triclinic MnMgSiO5 (P-1) (at T = 300 K) was studied in r²SCAN+U, where its a-axis lattice thermal conductivity equals 3.6 W/(m·K), its κ_lat (b axis) equals 3.2 W/(m·K) and its phonon thermal conductivity parallel to c equals 2.9 W/(m·K).
Within DFT (r2SCAN), CoRu (Pmma) (at 300 K) (remark: metallic, and in good metals electrons carry most of the heat; the lattice part leaves out scattering by electrons, so may be too high) is found to have an a-axis lattice thermal conductivity of 24 W/(m·K), a κ_lat (b axis) of 18 W/(m·K) and a phonon thermal conductivity parallel to c of 17 W/(m·K).
Within r²SCAN+rVV10, orthorhombic CuYBaTe3 (Cmcm) (at T = 600 K) is found to have an a-axis lattice thermal conductivity of 1.3 W/(m·K), a κ_lat (b axis) of 0.56 W/(m·K) and a phonon thermal conductivity parallel to c of 0.72 W/(m·K).
Within DFT (r2SCAN), Ca2WN3 (P-1) (at 600 K) is found to have a κph of 1.8 W/(m·K), a lattice thermal conductivity without isotope scattering of 1.8 W/(m·K), a lattice thermal conductivity κL for 100 nm grains of 1.6 W/(m·K), a lattice heat diffusivity of 0.70 mm²/s, a volumetric heat capacity at constant volume of 2.52 MJ/(m³ K) and a heat-capacity-weighted anharmonic linewidth-to-frequency ratio in percent of 7.2.
monoclinic AlIn2YS6 (C2/c) (at T = 600 K) was studied in r²SCAN+rVV10, where its κph equals 0.86 W/(m·K), its lattice thermal conductivity without isotope scattering equals 0.86 W/(m·K), its lattice thermal conductivity κL for 100 nm grains equals 0.74 W/(m·K), its lattice heat diffusivity equals 0.52 mm²/s, its volumetric heat capacity at constant volume equals 1.65 MJ/(m³ K) and its heat-capacity-weighted anharmonic linewidth-to-frequency ratio in percent equals 5.8.
Within DFT (r2SCAN), monoclinic BaLa2Te5O14 (C2/c) (at T = 300 K) is found to have an a-axis lattice thermal conductivity of 0.86 W/(m·K), a κ_lat (b axis) of 0.91 W/(m·K) and a phonon thermal conductivity parallel to c of 1.2 W/(m·K).
orthorhombic Sr3SiP4 (Pnma) (at T = 600 K) was studied in DFT (r2SCAN), where its a-axis lattice thermal conductivity equals 1.0 W/(m·K), its κ_lat (b axis) equals 1.2 W/(m·K) and its phonon thermal conductivity parallel to c equals 0.76 W/(m·K).
Within r²SCAN+rVV10, tetradymite-type Sb2Te2Se (at T = 300 K) is found to have a κph of 1.9 W/(m·K), a lattice thermal conductivity without isotope scattering of 1.9 W/(m·K), a lattice thermal conductivity κL for 100 nm grains of 1.4 W/(m·K), a lattice heat diffusivity of 1.4 mm²/s, a volumetric heat capacity at constant volume of 1.31 MJ/(m³ K) and a heat-capacity-weighted anharmonic linewidth-to-frequency ratio in percent of 3.5.
Within r²SCAN+U, MnAlO(PO4) (P21/c) (at 300 K) is found to have an a-axis lattice thermal conductivity of 4.3 W/(m·K), a κ_lat (b axis) of 5.0 W/(m·K) and a phonon thermal conductivity parallel to c of 6.0 W/(m·K).
Within DFT (r2SCAN), Ruddlesden-Popper barium orthostannate (I4/mmm) (at T = 600 K) is found to have a κph of 3.0 W/(m·K), a lattice thermal conductivity without isotope scattering of 3.0 W/(m·K), a lattice thermal conductivity κL for 100 nm grains of 2.3 W/(m·K), a lattice heat diffusivity of 1.2 mm²/s, a volumetric heat capacity at constant volume of 2.41 MJ/(m³ K) and a heat-capacity-weighted anharmonic linewidth-to-frequency ratio in percent of 5.4.
CaMg2P2 (P-3m1) (at 300 K) was studied in DFT (r2SCAN), where its κph equals 8.3 W/(m·K), its lattice thermal conductivity without isotope scattering equals 8.5 W/(m·K), its lattice thermal conductivity κL for 100 nm grains equals 5.7 W/(m·K), its lattice heat diffusivity equals 4.8 mm²/s, its volumetric heat capacity at constant volume equals 1.72 MJ/(m³ K) and its heat-capacity-weighted anharmonic linewidth-to-frequency ratio in percent equals 1.1.
Within DFT (r2SCAN), MnAlSi (Pnma) (at 600 K) is found to have a κph of 11 W/(m·K), a lattice thermal conductivity without isotope scattering of 11 W/(m·K), a lattice thermal conductivity κL for 100 nm grains of 8.9 W/(m·K), a lattice heat diffusivity of 3.2 mm²/s, a volumetric heat capacity at constant volume of 3.32 MJ/(m³ K) and a heat-capacity-weighted anharmonic linewidth-to-frequency ratio in percent of 1.3.
rhombohedral NbFeMn2O6 (R3) (at T = 300 K) was studied in r²SCAN+U, where its κph equals 5.1 W/(m·K), its lattice thermal conductivity without isotope scattering equals 5.1 W/(m·K), its lattice thermal conductivity κL for 100 nm grains equals 3.5 W/(m·K), its lattice heat diffusivity equals 1.7 mm²/s, its volumetric heat capacity at constant volume equals 2.95 MJ/(m³ K) and its heat-capacity-weighted anharmonic linewidth-to-frequency ratio in percent equals 3.1.
Within DFT (r2SCAN), monoclinic MnCa2N3 (C2/c) (at T = 300 K) is found to have a κph of 2.3 W/(m·K), a lattice thermal conductivity without isotope scattering of 2.3 W/(m·K), a lattice thermal conductivity κL for 100 nm grains of 2.0 W/(m·K), a lattice heat diffusivity of 0.95 mm²/s, a volumetric heat capacity at constant volume of 2.40 MJ/(m³ K) and a heat-capacity-weighted anharmonic linewidth-to-frequency ratio in percent of 3.1.
Within r²SCAN+rVV10, tetragonal InCd2AgS4 (I-42m) (at T = 300 K) is found to have an a-axis lattice thermal conductivity of 1.7 W/(m·K), a κ_lat (b axis) of 1.7 W/(m·K) and a phonon thermal conductivity parallel to c of 2.0 W/(m·K).
Within r²SCAN+rVV10, triclinic C2H6MnO6P2 (P-1) (at T = 300 K) is found to have a κph of 2.1 W/(m·K), a lattice thermal conductivity without isotope scattering of 2.1 W/(m·K), a lattice thermal conductivity κL for 100 nm grains of 1.8 W/(m·K), a lattice heat diffusivity of 1.0 mm²/s, a volumetric heat capacity at constant volume of 2.08 MJ/(m³ K) and a heat-capacity-weighted anharmonic linewidth-to-frequency ratio in percent of 4.8.
tetragonal GaMnAg2Se4 (I-4) (at T = 300 K) was studied in r²SCAN+rVV10 (remark: metallic, and in good metals electrons carry most of the heat; the lattice part leaves out scattering by electrons, so may be too high), where its a-axis lattice thermal conductivity equals 1.0 W/(m·K), its κ_lat (b axis) equals 1.0 W/(m·K) and its phonon thermal conductivity parallel to c equals 1.0 W/(m·K).
Within r²SCAN+U, orthorhombic GaInCoO4 (Imma) (at T = 300 K) is found to have an a-axis lattice thermal conductivity of 22 W/(m·K), a κ_lat (b axis) of 22 W/(m·K) and a phonon thermal conductivity parallel to c of 22 W/(m·K).
hexagonal MoW3Se4S4 (P-6m2) (at T = 300 K) was studied in r²SCAN+rVV10, where its a-axis lattice thermal conductivity equals 97 W/(m·K), its κ_lat (b axis) equals 97 W/(m·K) and its phonon thermal conductivity parallel to c equals 1.1 W/(m·K).
Within DFT (r2SCAN), monoclinic Mg3PtO8B2 (C2/m) (at T = 300 K) is found to have a κph of 24 W/(m·K), a lattice thermal conductivity without isotope scattering of 24 W/(m·K), a lattice thermal conductivity κL for 100 nm grains of 14 W/(m·K), a lattice heat diffusivity of 8.7 mm²/s, a volumetric heat capacity at constant volume of 2.73 MJ/(m³ K) and a heat-capacity-weighted anharmonic linewidth-to-frequency ratio in percent of 0.82.
Within DFT (r2SCAN), orthorhombic Sn2CaO5 (Cmcm) (at T = 300 K) is found to have a κph of 4.9 W/(m·K), a lattice thermal conductivity without isotope scattering of 4.9 W/(m·K), a lattice thermal conductivity κL for 100 nm grains of 3.6 W/(m·K), a lattice heat diffusivity of 2.2 mm²/s, a volumetric heat capacity at constant volume of 2.24 MJ/(m³ K) and a heat-capacity-weighted anharmonic linewidth-to-frequency ratio in percent of 3.1.
Within DFT (r2SCAN), cubic ScBa2SbO6 (Fm-3m) (at T = 600 K) is found to have a κph of 4.4 W/(m·K), a lattice thermal conductivity without isotope scattering of 4.4 W/(m·K), a lattice thermal conductivity κL for 100 nm grains of 3.3 W/(m·K), a lattice heat diffusivity of 1.6 mm²/s, a volumetric heat capacity at constant volume of 2.81 MJ/(m³ K) and a heat-capacity-weighted anharmonic linewidth-to-frequency ratio in percent of 3.4.
monoclinic Co2AsO4Cl (P2_1/m) (at T = 600 K) was studied in r²SCAN+U, where its κph equals 2.1 W/(m·K), its lattice thermal conductivity without isotope scattering equals 2.1 W/(m·K), its lattice thermal conductivity κL for 100 nm grains equals 1.7 W/(m·K), its lattice heat diffusivity equals 0.76 mm²/s, its volumetric heat capacity at constant volume equals 2.72 MJ/(m³ K) and its heat-capacity-weighted anharmonic linewidth-to-frequency ratio in percent equals 6.0.
Within r²SCAN+rVV10, orthorhombic BiMgSr2Sb (Cmc2_1) (at T = 300 K) is found to have a κph of 1.6 W/(m·K), a lattice thermal conductivity without isotope scattering of 1.6 W/(m·K), a lattice thermal conductivity κL for 100 nm grains of 1.1 W/(m·K), a lattice heat diffusivity of 1.3 mm²/s, a volumetric heat capacity at constant volume of 1.17 MJ/(m³ K) and a heat-capacity-weighted anharmonic linewidth-to-frequency ratio in percent of 1.9.
Within DFT (r2SCAN), C54 titanium digermanide (at T = 600 K) (remark: metallic, and in good metals electrons carry most of the heat; by r2SCAN, their part is 52 W/(m K) at 300 K; the lattice part leaves out scattering by electrons, so may be too high) is found to have a κph of 4.6 W/(m·K), a lattice thermal conductivity without isotope scattering of 4.8 W/(m·K), a lattice thermal conductivity κL for 100 nm grains of 3.4 W/(m·K), a lattice heat diffusivity of 1.8 mm²/s, a volumetric heat capacity at constant volume of 2.57 MJ/(m³ K) and a heat-capacity-weighted anharmonic linewidth-to-frequency ratio in percent of 2.3.
hexagonal MoW3Te2Se6 (P-6m2) (at T = 600 K) was studied in r²SCAN+rVV10, where its κph equals 14 W/(m·K), its lattice thermal conductivity without isotope scattering equals 15 W/(m·K), its lattice thermal conductivity κL for 100 nm grains equals 8.4 W/(m·K), its lattice heat diffusivity equals 7.6 mm²/s, its volumetric heat capacity at constant volume equals 1.86 MJ/(m³ K) and its heat-capacity-weighted anharmonic linewidth-to-frequency ratio in percent equals 0.61.
Within DFT (r2SCAN), pseudowollastonite-type barium germanate (C2/c) (at T = 300 K) is found to have an a-axis lattice thermal conductivity of 2.0 W/(m·K), a κ_lat (b axis) of 2.1 W/(m·K) and a phonon thermal conductivity parallel to c of 2.7 W/(m·K).
wurtsalt ZrZnN2 (P3m1) (at T = 600 K) was studied in DFT (r2SCAN), where its a-axis lattice thermal conductivity equals 4.0 W/(m·K), its κ_lat (b axis) equals 4.0 W/(m·K) and its phonon thermal conductivity parallel to c equals 3.4 W/(m·K).
Within r²SCAN+U, orthorhombic CoLa3O6 (Cmc2_1) (at T = 600 K) is found to have an a-axis lattice thermal conductivity of 1.5 W/(m·K), a κ_lat (b axis) of 1.4 W/(m·K) and a phonon thermal conductivity parallel to c of 2.0 W/(m·K).
Within DFT (r2SCAN), tetragonal Ba2CaWO6 (barium calcium tungstate) (I4/m) (at T = 300 K) is found to have an a-axis lattice thermal conductivity of 1.5 W/(m·K), a κ_lat (b axis) of 1.5 W/(m·K) and a phonon thermal conductivity parallel to c of 1.5 W/(m·K).
monoclinic BaSiO3 (barium metasilicate) (C2/c) (at T = 300 K) was studied in DFT (r2SCAN), where its a-axis lattice thermal conductivity equals 2.4 W/(m·K), its κ_lat (b axis) equals 2.5 W/(m·K) and its phonon thermal conductivity parallel to c equals 3.0 W/(m·K).
orthorhombic HoCsSiS4 (P2_12_12_1) (at T = 600 K) was studied in r²SCAN+rVV10, where its a-axis lattice thermal conductivity equals 0.60 W/(m·K), its κ_lat (b axis) equals 0.83 W/(m·K) and its phonon thermal conductivity parallel to c equals 0.31 W/(m·K).